Computed values

Compound & Symmetry & experiment & Functional & Elastic shear modulus [GPa] & Young's modulus E [GPa] & Negative ratio of transverse to axial strain & Calculated density [g/cm³] & Bulk modulus B [GPa] & A^U \\
\hline
C$_{16}$H$_{36}$Ag$_2$N$_8$O$_8$ & No. 2 & - & r2SCAN+rVV10 & 7.3 & 19.4 & 0.32 & 2.03 & 15.8 & 2.0 \\
NaCl-type ThGe & - & density = 9.15 g/cm³ (NaCl type, pycnometry) & DFT (r2SCAN) & 48.1 & 123 & 0.27 & 8.95 & 90.7 & 1.4 \\
LiNbO3-type zinc metagermanate & No. 161 & - & DFT (r2SCAN) & 115 & 295 & 0.28 & 6.52 & 223 & 0.11 \\
BaIn$_2$Si$_3$O$_{10}$ & No. 11 & - & DFT (r2SCAN) & 53.4 & 140 & 0.31 & 4.97 & 119 & 0.48 \\
Sc$_6$InS$_4$ & No. 63 & - & DFT (r2SCAN) & 50.5 & 128 & 0.27 & 3.98 & 92.4 & 0.47 \\
C20H22Ag2F12O4S4 & P-1 & - & r2SCAN+rVV10 & 5.9 & 15.5 & 0.31 & 2.16 & 12.9 & 0.97 \\
GaCrTeO$_6$ & No. 102 & - & r2SCAN+U & 117 & 297 & 0.27 & 6.12 & 216 & 1.2 \\
Hf$_2$CoNi & No. 38 & - & DFT (r2SCAN) & 42.6 & 117 & 0.38 & 12.4 & 156 & 3.2 \\
ν-samarium borate & - & - & DFT (r2SCAN) & 46.3 & 118 & 0.27 & 5.91 & 41.0 & 8.5 \\
Ba$_{12}$Ag$_6$Sn & No. 204 & - & DFT (r2SCAN) & 8.6 & 21.8 & 0.27 & 5.01 & 16.0 & 0.18 \\
Dy$_2$Ni$_2$Al & No. 71 & - & DFT (r2SCAN) & 38.5 & 102 & 0.33 & 8.48 & 97.9 & 0.58 \\
Yb(H2SO4)2(HSO4)2 & P-1 & - & r2SCAN+rVV10 & 9.7 & 24.8 & 0.28 & 2.94 & 15.5 & 3.8 \\
BaNiRhCu & No. 160 & - & DFT (r2SCAN) & 28.2 & 75.4 & 0.34 & 7.19 & 74.2 & 6.3 \\
Ca2CoF6 & P21/c & - & r2SCAN+U & 23.7 & 59.1 & 0.25 & 3.40 & 33.7 & 1.6 \\
Sr3Ca & P4/mmm & - & DFT (r2SCAN) & 5.7 & 15.0 & 0.30 & 2.36 & 12.7 & 2.3 \\
Ba3Cu2Zn2P4 & P-3m1 & - & DFT (r2SCAN) & 41.2 & 102 & 0.23 & 5.26 & 63.9 & 0.10 \\
La(SO$_4$)Cl & No. 14 & - & DFT (r2SCAN) & 24.8 & 64.4 & 0.30 & 4.09 & 52.4 & 0.27 \\
CaRe$_3$(OH)$_3$S$_4$·3H$_2$O & No. 147 & - & r2SCAN+rVV10 & 17.0 & 45.0 & 0.33 & 5.02 & 42.1 & 2.3 \\
CaCuP2O7 & P21/c & - & DFT (r2SCAN) & 42.7 & 108 & 0.26 & 3.56 & 72.2 & 0.44 \\
Cu3V2F12·12H2O & P-1 & - & r2SCAN+U & 16.1 & 41.8 & 0.30 & 2.70 & 31.4 & 0.87 \\
Cu$_3$(P$_2$O$_7$)$_2$ & No. 2 & - & DFT (r2SCAN) & 32.6 & 77.1 & 0.18 & 3.70 & 30.9 & 4.0 \\
Ir$_2$SnSi & No. 59 & - & DFT (r2SCAN) & 82.1 & 216 & 0.32 & 13.1 & 193 & 0.66 \\
Ag$_4$SbSe$_4$ & No. 12 & - & r2SCAN+rVV10 & 14.2 & 35.1 & 0.24 & 7.21 & 18.0 & 5.0 \\
C$_4$H$_8$ClCuOS & No. 14 & - & r2SCAN+rVV10 & 9.9 & 24.9 & 0.26 & 2.13 & 16.6 & 1.5 \\